Simulation summary

crystal & system & functional & remark & result \\
\hline
gaseous RhH2Cl & name: chlorodihydridorhodium & G0W0@ωB97X-D3(BJ)//ωB97X-D3(BJ) & not checked against measurements; a species has a lower, rearranged form & binding energy of occupied level 7 counted down from the HOMO, degenerate levels counted once 13.2 eV; binding energy of occupied level 8 counted down from the HOMO, degenerate levels counted once 13.2 eV; binding energy of occupied level 9 counted down from the HOMO, degenerate levels counted once 24.0 eV \\
amorphous InGaZnO_x (In/Ga/Zn molar ratio 10/1/1) & nearest metal to an H on metal at an O vacancy holding one H (charge +1) & HSE06 ΔSCF on r2SCAN geometries & not checked against measurements; a learned potential made the glass & In 3d XPS BE shift variability between sites where the probed atom is In (1 SD, n = 15) 0.18 eV \\